DFT results

According to PBEsol ΔSCF on r²SCAN geometries, a Zr atom (bonded to 4 O at 2.08 to 2.23 Å, 1 H at 2.17 Å and 1 Ti at 3.06 Å; bonded to the added H; 2.8 Å into the orthorhombic Hf0.5Zr0.5O2 from the electrode's outer plane that the polarization points towards) at interstitial H (1.8 Å into the orthorhombic Hf0.5Zr0.5O2 from the electrode's outer plane that the polarization points towards) in a stack of TiN(111)/orthorhombic Hf0.5Zr0.5O2/TiN(111) stack (remark: atoms' shifts narrowly missed their lab check; one small model of the interface; the stack's own moments are left out; without the defect, a final state screened by an electron from the metal, up to 1 eV under the poorly screened one; a final state screened by an electron from the metal, up to 1 eV under the poorly screened one) has an EB(Zr 3d, with defect) − EB(Zr 3d, same atom without defect) of 0.07 eV, an initial-state contribution to the Zr 3d core-level shift relative to the same atom without the defect of 0.06 eV and a final-state contribution to the Zr 3d core-level shift relative to the same atom without the defect of 0.01 eV.
According to HSE06 ΔSCF, a Zr atom (bonded to 6 O at 2.06 to 2.26 Å; 2.4 Å from the defect's centre; 4.7 Å into the amorphous ZrO2 from the interface) at an O vacancy (charge +2; 5.7 Å into the amorphous ZrO2 from the interface) in a stack of amorphous ZrO2/amorphous Al2O3 heterostructure (remark: atoms' shifts narrowly missed their lab check; one small model of the interface; includes a wider rearrangement of the stack) has a Zr 3d core-electron binding energy shift (ΔCEBE), zeroed at the interior average of the amorphous ZrO2 film without the defect of 0.47 eV.
According to HSE06 ΔSCF on r²SCAN geometries, C on O's site next to La on Zr's site in HfZrO4 (Pc) (polar orthorhombic phase, Hf and Zr in alternate (001) planes, charge -1, on the O site with 2 Hf at 2.13 to 2.25 Å and 2 Zr at 2.13 to 2.26 Å, atom: Zr with 6 O at 2.04 to 2.30 Å and 1 C at 2.13 Å, 2.1 Å from the defect) (remark: such values missed their lab check, which had only other elements) has a Zr 3d core-level binding energy shift from the defect-free crystal of -1.29 eV.
According to PBEsol ΔSCF on r²SCAN geometries, a Zr atom (bonded to 6 O at 2.04 to 2.21 Å; bonded to the added O; 3.1 Å into the monoclinic ZrO2(010) from the electrode's outer plane) at interstitial O (4.3 Å into the monoclinic ZrO2(010) from the electrode's outer plane) in a stack of monoclinic ZrO2(010) between TiN(001) electrodes with 5.5 more O per nm² (remark: atoms' shifts narrowly missed their lab check; one small model of the interface; includes a wider rearrangement of the stack; a final state screened by an electron from the metal, up to 1 eV under the poorly screened one; the shift's zero is unsure by a few tenths of an eV) has a Zr 3d binding energy minus its mean over atoms 3 to 5.5 Å from the metal in monoclinic ZrO2(010) without the defect of -0.17 eV, a Zr 3d initial-state BE shift relative to the average for atoms between 3 and 5.5 Å from the metal in pristine monoclinic ZrO2(010) of 0.05 eV and a final-state term of ΔEB(Zr 3d) relative to the mean EB at 3–5.5 Å from the metal in defect-free monoclinic ZrO2(010) of -0.22 eV.
At the PBEsol ΔSCF on HSE06 geometries level, a Zr atom (bonded to 6 O at 2.03 to 2.49 Å and 1 N at 2.06 Å; bonded to the added N; 1.4 Å into the orthorhombic Hf0.5Zr0.5O2 from the interface) at an O vacancy with added N (charge -1; 0.3 Å into the orthorhombic Hf0.5Zr0.5O2 from the interface) in a stack of layer of (100)-oriented o-Hf0.5Zr0.5O2 with an amorphous SiO2 underlayer (remark: atoms' shifts narrowly missed their lab check; one small model of the interface; the alloy is an ordered stand-in) shows an EB(Zr 3d, with defect) − EB(Zr 3d, same atom without defect) of -0.79 eV, an initial-state contribution to the Zr 3d core-level shift relative to the same atom without the defect of -0.73 eV and a final-state contribution to the Zr 3d core-level shift relative to the same atom without the defect of -0.06 eV.
At the HSE06 ΔSCF on r²SCAN geometries level, a nearest-neighbor Ge_Zr–N_O pair in monoclinic ZrO2 (charge +3, on the O site with 3 Zr at 2.05 to 2.16 Å, atom: Zr with 6 O at 2.03 to 2.25 Å and 1 N at 2.50 Å, 2.3 Å from the defect) (remark: such values missed their lab check, which had only other elements) shows a Zr 3d core-level binding energy shift from the defect-free crystal of 0.62 eV.
At the HSE06 ΔSCF on r²SCAN geometries level, a nearest-neighbor Zr_La–V_O pair in A-type La2O3 (charge +1, on the O site with 6 La at 2.73 Å, atom: Zr with 5 O at 2.05 to 2.23 Å, part of the defect) (remark: such values missed their lab check, which had only other elements; less sure, as charge may have moved towards the hole) shows a Zr 3d core-level shift with respect to Zr_La in the +1 charge state of -0.99 eV.
At the r²SCAN ΔSCF on HSE06 geometries level, a Zr atom (bonded to 6 O at 2.04 to 2.32 Å; 2.3 Å from the defect's centre; 3.0 Å into the amorphous Hf0.5Zr0.5O2 from the SiO2/Hf0.5Zr0.5O2 interface nearest the channel's lower face) at an O vacancy (charge 0; 2.8 Å into the amorphous Hf0.5Zr0.5O2 from the SiO2/Hf0.5Zr0.5O2 interface nearest the channel's lower face) in a stack of Hf0.5Zr0.5O2-on-SiO2 dielectric stack on the (001) surface of silicon (remark: atoms' shifts narrowly missed their lab check; one small model of the interface; without the defect, a final state kept from drawing electrons into an empty level; a final state kept from drawing electrons into an empty level) shows an EB(Zr 3d, with defect) − EB(Zr 3d, same atom without defect) of -0.95 eV.
At the r²SCAN ΔSCF level, a Zr atom (bonded to 7 O at 2.04 to 2.49 Å; 2.9 Å from the defect's centre; 2.4 Å into the orthorhombic Hf0.5Zr0.5O2 from the electrode's outer plane that the polarization points towards) at a W vacancy (in the electrode's outer plane that the polarization points towards) in a stack of W(001)/o-Hf0.5Zr0.5O2/W(001) heterostructure with excess O at an areal density of 6.0 nm⁻² (remark: atoms' shifts narrowly missed their lab check; one small model of the interface; the stack has a lower, rebuilt form; includes a wider rearrangement of the stack; atoms move off their sites; without the defect, a final state screened by an electron from the metal, up to 1 eV under the poorly screened one; a final state screened by an electron from the metal, up to 1 eV under the poorly screened one) shows an EB(Zr 3d, with defect) − EB(Zr 3d, same atom without defect) of 0.76 eV.